## 4H-silicon carbide (#186), Mn at the Si position (Mn_Si), Si(h) site, total magnetization 4 μ_B (q = -1) and 5 μ_B (q = -2)
HSE06 + one-dimensional multiphonon theory results
remark: from an extrapolated curve; other routes probably dominate; such values missed their lab check badly, and real capture can be far faster
hole-capture cross section of the -2 charge state at room temperature, direct multiphonon process: 3.9e-24 cm²
hole-capture cross section of the -2 charge state at 150 K, direct multiphonon process: 4e-24 cm²
hole-capture cross section of the -2 charge state at 450 K, direct multiphonon process: 9.4e-24 cm²
C_p (300 K, direct multiphonon capture, defect charge q = -2 before capture): 3.6e-17 cm³/s
apparent activation energy E_σ for hole capture at charge -2, from the cross-section near 300 K: 0.03 eV

## wurtzite gallium(III) nitride (#186), F interstitial (Fᵢ), spin state with total moment 1 μB for defect charge 0 and 0 μB for defect charge -1
r2SCAN + one-dimensional multiphonon theory with HSE06 coupling results
remark: one charge is never the lowest (negative U); such values missed their lab check badly, and real capture can be far faster
direct multiphonon electron capture cross-section at room temperature, charge state 0: 5.2e-18 cm²

## monoclinic HfO2 (P21/c), P on Hf's site, net spin 0 μB at charge +1 and 1 μB at charge 0, in a metastable form at charge +1
HSE06 + one-dimensional multiphonon theory results
remark: one charge is never the lowest (negative U); the carrier changes its orbital on the way; one vibration describes it poorly; the host also self-traps holes; such values missed their lab check badly, and real capture can be far faster
hole-capture cross section of the 0 charge state at room temperature, direct multiphonon process: 7.4e-18 cm²
hole-capture cross section of the 0 charge state at 150 K, direct multiphonon process: 5.9e-18 cm²
hole-capture cross section of the 0 charge state at 450 K, direct multiphonon process: 1.1e-17 cm²
C_p (300 K, direct multiphonon capture, defect charge q = 0 before capture): 4.9e-11 cm³/s
apparent activation energy E_σ for hole capture at charge 0, from the cross-section near 300 K: 0.02 eV

## low quartz (silicon dioxide), Pt at the Si position (Pt_Si), spin state with total moment 1 μB for defect charge +1 and 2 μB for defect charge 0
DD-r2SCAN + one-dimensional multiphonon theory with HSE06 coupling results
remark: the spin is unsure; from an extrapolated curve; depends on where the coupling is taken; such values missed their lab check badly, and real capture can be far faster
hole-capture cross section of the 0 charge state at room temperature, direct multiphonon process: 1.1e-19 cm²

## IGZO (InGaZnO₄) (#10), S at the O position (S_O), no cation disorder, O site with first shell of 3 In + 1 Zn at mean distance 2.12 Å, net spin moment 0 μB in charge state +4 and 1 μB in charge state +3
DD-r2SCAN + one-dimensional multiphonon theory with HSE06 coupling results
remark: it has rearranged away from the named sites; one charge is never the lowest (negative U); an unsure charge correction; from an extrapolated curve; other routes probably dominate; such values missed their lab check badly, and real capture can be far faster
direct multiphonon electron capture cross-section at room temperature, charge state +4: 5.2e-15 cm²

## β-silicon nitride (#176), silicon–nitrogen divacancy (V_Si–V_N), at the N site with 3 Si neighbors (average distance 1.73 Å), spin moment 3 μB in the +2 charge state and 2 μB in the +1 charge state
DD-r2SCAN + one-dimensional multiphonon theory with HSE06 coupling results
remark: the same atoms are lower as another defect; the spin is unsure; a real capture probably passes through an excited state; from an extrapolated curve; such values missed their lab check badly, and real capture can be far faster
hole-capture cross section of the +1 charge state at room temperature, direct multiphonon process: 1.6e-18 cm²

## β-Ga2O3 (C2/m), Ni on Ga's site, on the Ga site with 6 O neighbours at a mean 2.00 Å, net spin 1 μB at charge 0 and 2 μB at charge -1
HSE06 + one-dimensional multiphonon theory results
remark: a lower electronic state was found; depends on where the coupling is taken; such values missed their lab check badly, and real capture can be far faster
direct multiphonon electron capture cross-section at room temperature, charge state 0: 3.1e-19 cm²
direct multiphonon electron capture cross-section at 150 K, charge state 0: 1.4e-19 cm²
direct multiphonon electron capture cross-section at 450 K, charge state 0: 8.3e-19 cm²
direct multiphonon electron capture coefficient at room temperature for the defect in charge state 0: 7e-12 cm³/s
apparent activation energy for thermally activated electron capture, from σ_n(T) near 300 K, capture at charge 0: 0.05 eV

## CuAu-I ordered As₂GaIn, Pt at the Ga position (Pt_Ga), spin state with total moment 1 μB for defect charge 0 and 0 μB for defect charge -1
DD-r2SCAN + one-dimensional multiphonon theory with HSE06 coupling results
remark: other routes probably dominate; such values missed their lab check badly, and real capture can be far faster
direct multiphonon electron capture cross-section at room temperature, charge state 0: 3.5e-21 cm²

## zincblende GeSi, complex of the F interstitial and a Si vacancy (Fᵢ–V_Si), alloy with ordered site occupancy, spin-only moment 0 μ_B at charge state +1, 1 μ_B at charge state 0
HSE06 + one-dimensional multiphonon theory results
remark: the same atoms are lower as another defect; the carrier changes its orbital on the way; from an extrapolated curve; other routes probably dominate; such values missed their lab check badly, and real capture can be far faster
direct multiphonon electron capture cross-section at room temperature, charge state +1: 1.5e-19 cm²
direct multiphonon electron capture cross-section at 150 K, charge state +1: 8.8e-23 cm²
direct multiphonon electron capture cross-section at 450 K, charge state +1: 4.9e-18 cm²
direct multiphonon electron capture coefficient at room temperature for the defect in charge state +1: 3e-12 cm³/s
apparent activation energy for thermally activated electron capture, from σ_n(T) near 300 K, capture at charge +1: 0.25 eV

## wurtzite AlN (P63mc), Si on N's site, net spin 2 μB at charge +3 and 3 μB at charge +2
r2SCAN + one-dimensional multiphonon theory with HSE06 coupling results
remark: one charge is never the lowest (negative U); the spin is unsure; a lower electronic state was found; one vibration describes it poorly; other routes probably dominate; depends on where the coupling is taken; such values missed their lab check badly, and real capture can be far faster
direct multiphonon electron capture cross-section at room temperature, charge state +3: 3.5e-23 cm²

## sinoite (disilicon dinitride oxide), Al at the Si position (Al_Si), spin state with total moment 1 μB for defect charge 0 and 0 μB for defect charge -1
HSE06 + one-dimensional multiphonon theory results
remark: from an extrapolated curve; near or past the s-wave limit, so it only shows fast capture; such values missed their lab check badly, and real capture can be far faster
hole-capture cross section of the -1 charge state at room temperature, direct multiphonon process: 4.7e-12 cm²
hole-capture cross section of the -1 charge state at 150 K, direct multiphonon process: 9.4e-12 cm²
hole-capture cross section of the -1 charge state at 450 K, direct multiphonon process: 3e-12 cm²
C_p (300 K, direct multiphonon capture, defect charge q = -1 before capture): 3.6e-05 cm³/s
apparent activation energy E_σ for hole capture at charge -1, from the cross-section near 300 K: -0.03 eV

## zinc-blende GaAs (F-43m), Pt on Ga's site, net spin 1 μB at charge 0 and 0 μB at charge -1
r2SCAN + one-dimensional multiphonon theory with HSE06 coupling results
remark: the spin is unsure; a lower electronic state was found; from an extrapolated curve; other routes probably dominate; such values missed their lab check badly, and real capture can be far faster
direct multiphonon electron capture cross-section at room temperature, charge state 0: 1.9e-21 cm²
hole-capture cross section of the -1 charge state at room temperature, direct multiphonon process: 7.4e-18 cm²

## silicon-I, Ir interstitial (Irᵢ), spin state with total moment 1 μB for defect charge 0 and 0 μB for defect charge -1
HSE06 + one-dimensional multiphonon theory results
remark: from an extrapolated curve; other routes probably dominate; such values missed their lab check badly, and real capture can be far faster
hole-capture cross section of the -1 charge state at room temperature, direct multiphonon process: 3.3e-18 cm²
hole-capture cross section of the -1 charge state at 150 K, direct multiphonon process: 2.1e-21 cm²
hole-capture cross section of the -1 charge state at 450 K, direct multiphonon process: 8.3e-17 cm²
C_p (300 K, direct multiphonon capture, defect charge q = -1 before capture): 5.2e-11 cm³/s
apparent activation energy E_σ for hole capture at charge -1, from the cross-section near 300 K: 0.24 eV